DFT results

DFT-r2SCAN run on Al₃Hf₅N (P6₃/mcm, No. 193), Bᵢ defect finished: binding energy of one added B atom = -0.39 eV, volume that one added B atom takes up = 4.9 Å³, change of the cell's net moment with one B atom added = 0.00 μB